compound  space group  theory  remark  energy of mixing from AgBC4N4 and AgBC4P4 in the P-43m structure [meV/atom]
AgBC4P3N  #160  r²SCAN  doubtful: the cell and its end members may not have kept one structure  -23.07